HSE06 ΔSCF on r²SCAN+rVV10 geometries run on pristine (001) facet of m-HfO2, surface Hf atom (bonded to 6 O; 0.9 Å below the adsorbate-free surface's top heavy atom) beside reacted Si2H6 (split into H5Si2 (on Hf and O) and H (on Hf)), at a coverage of 0.95/nm² (remark: its lab check passed, but had no case like this; the surface is metastable, as it has a lower form; its calibration, in a metal, may not carry over; other products may be lower; less sure for a transition metal in a compound) finished: core-level Hf 4f7/2 binding energy (from the vacuum level of the adsorbate-free surface, calibrated to one measured line) = 22.08 eV